MeOH adsorbed on TiN(111), with a full layer of O in the places of the next N, coverage 1.08 per nm², intact
functional: r²SCAN+rVV10
remark: not checked against measurements; an idealized termination
adsorption energy, negative when adsorption is favourable: -0.49 eV

amorphous InGaZnO4, Ga atom (neighbours O at 1.84, 1.85 and 1.87 Å; H at 1.69 Å; nearest metal Ga at 2.97 Å; 1.69 Å from the defect) at interstitial H (charge -1; as H on metal; nearest metals Ga at 1.7 Å, Zn at 1.7 Å, Ga at 3.0 Å, In at 3.3 Å and Ga at 3.4 Å)
functional: r²SCAN
remark: such values missed their lab check; a learned potential made the glass; the structure isn't a minimum in HSE06; usually not the lowest form at this charge
⁷¹Ga QCC (C_Q): 11.4 MHz
quadrupole asymmetry parameter η: 0.31

reaction ZrBr4(g) → ZrBr3(g) + Br(g)
functional: CCSD(T)//ωB97X-D3(BJ)
remark: not checked against measurements
D_0: 4.19 eV

cyclic CH2CH2CH2CHCHCH adsorbed on the Ru(0001) surface
functional: optB88-vdW//rev-vdW-DF2
remark: the same calculation in rev-vdW-DF2 missed its lab check
formation energy referenced to gas-phase CH4 and H2: 3.81 eV

amorphous Ga2O3, O atom (bonded to 4 Ga; 3.00 Å from the defect) at an O vacancy holding two H (charge 0; as two H on metals; the missing O was bonded to 3 Ga; nearest metals Ga at 1.7 Å, Ga at 1.9 Å, Ga at 2.1 Å, Ga at 2.9 Å and Ga at 3.2 Å)
functional: LAK on r²SCAN geometries
remark: such values missed their lab check; a learned potential made the glass; the sign means little, as η is near 1
¹⁷O C_Q: 2.17 MHz

Si [Fd-3m, cubic], (211) facet, 18.9 Å slab, relaxed in the 1×1 cell, a cut that shares one atomic plane's atoms between the two sides, for the Si atom 1.16 Å below the outermost atom
functional: r²SCAN
remark: may depend on the slab's thickness; the slab may have begun to change phase, so it may depend on the thickness
vertical shift from the bulk lattice site (positive towards the vacuum): -0.42 angstrom
lateral displacement relative to the bulk-terminated position: 0.68 angstrom
QTAIM atomic charge: -0.14 e
minimum Si-Si distance: 2.36 angstrom

formation of cyclo[CH2CH2CH2CH2CH2CH2CH2CH]* and H* from cyclo[CH2CH2CH2CH2CH2CH2CH2CH2]* on the Rh(111) facet
functional: RPBE//rev-vdW-DF2
remark: the reactant is unbound in this method, so this means little
forward barrier Ea,fwd, referenced to the adsorbed reactant: 0.92 eV

the sublimation Zn4(C2H7N2)4(Et)4(s) → Zn4(C2H7N2)4(Et)4(g) (C2H7N2 has SMILES CN(C)[NH-]), molecular crystal, space group P21/c, 4 formula units per primitive cell
functional: PBE0-D4//rev-vdW-DF2
remark: the same calculation in rev-vdW-DF2 missed its lab check on differences between like compounds
static energy of sublimation ΔE_sub, phonons and molecular vibrations excluded: 140.0 kJ/mol
molar enthalpy of sublimation at T = 298 K, taken as the electronic sublimation energy minus 2RT: 135.1 kJ/mol
D4 London dispersion contribution to the sublimation energy (no vibrations): 146.5 kJ/mol

reaction Mo(CH2CHCH2)Cp(CO)2* → Mo(CH2CHCH2)(CO)2* + (Cp)* on Mo(110) precovered with 1.7 (Cp) per nm², 1.75 nm² cell
functional: RPBE//rev-vdW-DF2
remark: a lower path may have been missed; only an estimate, as no saddle converged; DFT didn't follow the whole path
saddle-point energy with respect to the gaseous reactant: 0.31 eV

Sc(cyclo[C(CH2)CHCHCHCH]) adsorbed on Al/Sc-terminated Al3Sc(111)
functional: optB88-vdW//rev-vdW-DF2
remark: the same calculation in rev-vdW-DF2 missed its lab check
ΔEf (vs. Sc(s), CH4(g), H2(g)): 4.58 eV

amorphous SiO2 with 4.1 OH groups/nm², intact adsorbed EtSH, coverage 0.69 per nm²
functional: r²SCAN on r²SCAN+rVV10 geometries
remark: one small patch, and a learned potential made the glass; the surface is metastable, as it has a lower form
change in the vacuum energy level from the adsorbate-free to the adsorbate-covered surface: 0.14 eV

*Si3H8 → *SiH3SiHSiH3 + *H on t-WSi2(112) (tetragonal phase, Si-terminated)
functional: harmonic transition-state theory on rev-vdW-DF2
remark: this method missed its lab check on barriers
log10 k_fwd (s⁻¹) at 200 °C: 9.5
log10 k_fwd (s⁻¹) at 300 °C: 9.9
log10 k_fwd (s⁻¹) at 400 °C: 10.3
log₁₀(k_−1/s⁻¹), reverse step, per site with θ = 1 for each reacting adsorbate, T = 300 °C: -1.1
log10 of the probability of reaction per surface impingement from the gas at 300 °C: -2.1

amorphous Ga-Zn oxide (Ga:Zn = 1:5), O atom (neighbours Zn at 1.92 Å (which has 3 O), Zn at 1.94 Å (4 O), Zn at 2.00 Å (4 O), Zn at 2.15 Å (5 O); 3.61 Å from the defect) at an O vacancy (charge +1; the missing O was bonded to 5 Zn; nearest metals Zn at 2.2 Å, Zn at 2.2 Å, Zn at 2.3 Å, Zn at 2.4 Å and Zn at 2.7 Å)
functional: r²SCAN
remark: a learned potential made the glass; it may ionize in a larger cell; this form is never the stable one in HSE06
s-projected atomic spin population (PAW sphere): 0.004 electrons
atomic p spin population (PAW sphere): 0.048 electrons

gamma-InSe [R3m, rhombohedral], nitrogen interstitial defect, in the growth that favours it most, with chemical potentials relative to the elements of -1.03 eV for N
functional: r²SCAN+rVV10 with HSE06 band edges
remark: a lower state may be missing; not checked against measurements
energy of formation for net charge +1 with the electron chemical potential at the VBM: 3.75 eV
energy of formation for net charge 0 with the electron chemical potential at the VBM: 3.55 eV
energy of formation for net charge -1 with the electron chemical potential at the VBM: 3.85 eV
energy of formation for net charge -2 with the electron chemical potential at the VBM: 5.84 eV
E_form (EF at midgap): 3.27 eV

Li on Ta's site in amorphous Ta4N5, mean over sites
functional: r²SCAN
remark: not checked against measurements; a learned potential made the glass
substitutional energy with respect to bulk lithium and bulk tantalum: -0.12 eV

a free-standing (100) film of 4 cation layers cut from cubic (Fm-3m) HfO2, bare
functional: one-shot HSE06 on r²SCAN+rVV10 orbitals and geometries
remark: not checked against measurements
total energy of the corresponding bulk phase relative to the bulk m-phase (P21/c): 238.1 meV per cation

CH3C(CH2)CH3 adsorbed on Al-terminated RuAl(100) precovered with 1.9 tmm per nm², 1.07 nm² cell, tmm: trimethylenemethane
functional: rev-vdW-DF2
shortest C-Al distance (adsorbate C, surface Al): 2.03 angstrom
maximum C-C bond length within the adsorbate: 1.56 angstrom

Al-terminated θ-CuAl2(001) with an adlayer of H atoms, 1.46 nm² cell
functional: RPBE//rev-vdW-DF2
remark: not checked against measurements
average formation energy per adsorbate at a coverage of 21.9 nm⁻², relative to gas-phase H2: 0.09 eV

Br substituting for one Nb atom at a depth of 0.7 Å in Si-terminated NbSi2(10-12), Br relaxes off the site
functional: rev-vdW-DF2
remark: this method missed its lab check on pure metals; a host atom moved far off its site
substitution energy of Br for Nb (Br referenced to gas-phase HBr minus ½ H2, Nb to solid Nb): 0.70 eV

amorphous In-Ga-O with In:Ga = 1:5, O atom (bonded to 3 Ga; 3.98 Å from the defect) at interstitial H (charge -1; as a hydroxyl; nearest metals Ga at 2.4 Å, Ga at 2.7 Å, In at 2.7 Å, Ga at 2.9 Å and Ga at 3.6 Å)
functional: r²SCAN
remark: not checked against measurements; a learned potential made the glass; metals trap two of the electrons, and in HSE06 such forms are almost never as stable as charge +1; includes a lasting rearrangement of the glass; without the cell's charged background, about 0.2 eV higher per unit of positive charge; with the core hole its sign may differ
O 1s BE shift (initial state only) vs. mean O BE of the defect-free film: -0.08 eV
initial-state oxygen 1s core-electron binding energy minus that of the same atom without the defect: -0.06 eV

gas-phase reaction In(NiPr2)3 → In(NHiPr)(NiPr2)2 + propene
functional: transition-state theory on PBE0-D3(BJ)
remark: not checked against measurements
log10(k∞/s⁻¹) at 200 °C: -13.1
log10(k∞/s⁻¹) at 300 °C: -8.5
log10(k∞/s⁻¹) at 400 °C: -5.2

gas-phase reaction [BMe2(NEt2)]2 → 2 BMe2(NEt2)
functional: r²SCAN-D4//PBE0-D3(BJ)
remark: not checked against measurements
Δ_dissH(298 K): 5.1 kJ/mol

a Si dangling bond (backed by two O and one Si) near the interface of SiO2 on Si0.75Ge0.25(110) strained to Si, 1.4 Å into the amorphous SiO2 from interface 1, total charge +1, reaction: Si-H → bare Si + H in a nearby bond
functional: r²SCAN
remark: one path at one site in one model; the same calculation in HSE06 missed its lab check
barrier height for the reverse reaction: 0.45 eV

surface reaction Rh(cyclo[CCHCHCHCH])(C2H4)2(ads) → Rh(C2H4)2(ads) + cyclo[CCHCHCHCH](ads) on RhAl(110) with Al/Rh termination
functional: rev-vdW-DF2
remark: this method puts whole depositions too far uphill
ΔrE for separately adsorbed species: -0.02 eV

amorphous Ga-Zn-O with Ga:Zn = 1:2, Zn atom (bonded to 4 O; 3.17 Å from the defect) at interstitial H (charge -1; as a hydroxyl; nearest metals Ga at 2.3 Å, Zn at 2.3 Å, Zn at 2.4 Å, Zn at 2.6 Å and Zn at 2.7 Å)
functional: LAK on r²SCAN geometries
remark: such values missed their lab check; a learned potential made the glass; metals trap two of the electrons, and in HSE06 such forms are almost never as stable as charge +1; includes a lasting rearrangement of the glass; the sign means little, as η is near 1
⁶⁷Zn NQCC (C_Q): 17.7 MHz

otherwise H-passivated (110) surface of Ge, loss peak (mostly the Ge-H stretch of GeH bonded to three Ge) in the infrared difference spectrum (after less before, reacting groups only, field normal to the surface, 20 cm-1 line width) of the step SiH4(g) → SiH3* + H* (at two bonded surface atoms (bare Ge and bare Ge)), 1.4 nm² cell
functional: r²SCAN+rVV10
remark: the product may have lower forms
band position (harmonic approximation): 2018 cm⁻¹

CH3C(CH2)CH2 adsorbed on the W (110) facet
functional: RPBE//rev-vdW-DF2
remark: the same calculation in rev-vdW-DF2 missed its lab check
formation energy referenced to gas-phase CH4 and H2: 3.02 eV

AlN, manganese interstitial defect, charge +1, no free-carrier scattering, 1e20 defects/cm³, averaged over directions
functional: HSE06 (partly with r²SCAN force constants) + T-matrix and Boltzmann transport
remark: the same calculation in r2SCAN missed its lab check on dopants that give free carriers; the defect's scattering is probably a little low
κL (300 K, boundary MFP 20 nm): 29.0 W/m·K
κL (300 K, boundary MFP 100 nm): 63.0 W/m·K
κL (300 K, boundary MFP 1000 nm): 114 W/m·K

monoclinic (P21/c) Hf0.5Zr0.5O2 with Gd on 6.25% of cation sites and F on 3.12% of anion sites, stress-free, one quasi-random Hf15Zr15Gd2O62F2 cell
functional: r²SCAN+rVV10
average Bader charge per Gd atom: 2.21 e
average Bader charge per Hf atom: 2.72 e
average Bader charge per Zr atom: 2.68 e
average Bader charge per O atom: -1.35 e
average Bader charge per F atom: -0.81 e

binding of the H2PO4⁻ anion to [Co(H2O)6]²⁺ yielding [Co(H2PO4)(H2O)5]⁺ + H2O in water, ligand, in any protonation state: phosphate
functional: r²SCAN-D4/SMD//B3LYP-D4 with 12 explicit outer waters
remark: the same calculation in ωB97M-V/SMD missed its lab check; the method's mean absolute error on like measurements is 1.9 log units
log10 of the association constant at 25 °C: 2.0

CoH(PF3) adsorbed on Si-terminated CoSi2(111)
functional: rev-vdW-DF2
net QTAIM charge on the adsorbate: -0.39 e
work function change upon adsorption at one adsorbate per 1.12 nm²: 0.16 eV
highest harmonic vibrational frequency of the adsorbate: 1374 cm⁻¹

w-AlN with 6.25% Hf and 2.08% compensating vacancies on the cation sublattice, (0001) film at -3% biaxial strain, one quasi-random Al44Hf3N48 cell, single domain
functional: r²SCAN+rVV10
remark: not checked against measurements
piezoelectric constant e33: 1.10 C/m2
piezoelectric constant e31: -0.73 C/m2
piezoelectric constant e15: -0.56 C/m2
e31,f: -1.03 C/m2